Simulation summary

Crystal  Space group  System  Theory  Result
MoSeS  P-6m2, hexagonal  at 600 kelvin  r2SCAN+rVV10  lattice thermal conductivity (a) 34 W/(m K); lattice thermal conductivity (b) 34 W/(m K); lattice thermal conductivity (c) 0.70 W/(m K)
ZrRhGe  Pnma  -  r2SCAN  resistivity at 300 K (a) 100 μΩ cm; resistivity at 300 K (b) 76 μΩ cm; resistivity at 300 K (c) 69 μΩ cm
SrGaAlSe4  P4/nbm, tetragonal  electrons as charge carriers  r2SCAN with spin–orbit coupling  Seebeck coefficient at 300 K (doping 1e+18 per cm³) -361 μV/K; Seebeck coefficient at 300 K (doping 1e+19 per cm³) -174 μV/K; Seebeck coefficient at 300 K (doping 1e+20 per cm³) -53 μV/K
SiO2  Cmc21, orthorhombic  electrons as charge carriers  HSE06 with spin–orbit coupling  highest power factor over relaxation time (300 K) 3.3 ×10¹⁰ W/(m K² s); highest power factor over relaxation time (600 K) 8.7 ×10¹⁰ W/(m K² s); highest power factor over relaxation time (900 K) 14 ×10¹⁰ W/(m K² s)
AgRhGeS4  Imma, orthorhombic  at 600 kelvin  r2SCAN  lattice thermal conductivity within one 100 nm grain (a) 1.7 W/(m K); lattice thermal conductivity within one 100 nm grain (b) 1.9 W/(m K); lattice thermal conductivity within one 100 nm grain (c) 1.6 W/(m K)
MgMnGa4Se8  P-4, tetragonal  -  r2SCAN+rVV10  net moment 0.00 μB per atom
PbAl2O4  Ama2, orthorhombic  at 300 kelvin  r2SCAN  lattice thermal conductivity within one 100 nm grain (a) 1.8 W/(m K); lattice thermal conductivity within one 100 nm grain (b) 2.6 W/(m K); lattice thermal conductivity within one 100 nm grain (c) 1.8 W/(m K)
Ba3YScS6  R-3c, rhombohedral  at 300 kelvin  r2SCAN+rVV10  lattice thermal conductivity within one 100 nm grain (a) 1.3 W/(m K); lattice thermal conductivity within one 100 nm grain (b) 1.3 W/(m K); lattice thermal conductivity within one 100 nm grain (c) 2.3 W/(m K)
TbNiAl2  Cmcm  -  r2SCAN  resistivity rise at 300 K 0.37 % per K; resistivity at 77 K 3.2 μΩ cm; resistivity of 8nm wire along best of three axes at 300 K 24 μΩ cm; current weighted mean free path at 300 K 8.4 nm; Drude lifetime at 300 K 15 fs; electronic thermal conductivity by Wiedemann Franz at 300 K 33 W/(m K)
LaTaO4  Cmc21, orthorhombic  -  r2SCAN  spontaneous polarisation 36.0 μC/cm²; switching barrier upper bound 31.1 meV/atom; polar well depth upper bound 31.1 meV/atom; ideal switching field upper bound 15.3 MV/cm; non-polar reference's energy above the crystal 31.1 meV/atom
SbO(AsO4)  C2/c, monoclinic  at 600 kelvin  r2SCAN  lattice thermal conductivity 4.2 W/(m K); isotopically pure lattice thermal conductivity 4.2 W/(m K); lattice thermal conductivity in 100 nm grains 3.3 W/(m K); lattice thermal diffusivity 1.5 mm²/s; isochoric heat capacity 2.77 MJ/(m³ K); heat capacity weighted anharmonic linewidth percent of frequency 3.6
Ti2Sn3O10  Cmm2  at 600 K  r2SCAN  lattice thermal conductivity 3.2 W/(m K); isotopically pure lattice thermal conductivity 3.2 W/(m K); lattice thermal conductivity in 100 nm grains 2.9 W/(m K); lattice thermal diffusivity 0.95 mm²/s; isochoric heat capacity 3.33 MJ/(m³ K); heat capacity weighted anharmonic linewidth percent of frequency 7.3